Calculated properties

Compound & Symmetry & Theory & Theoretical band gap [eV] \\
\hline
SrPb$_{2}$Te$_{2}$Se & C2 & HSE12s & 1.58 \\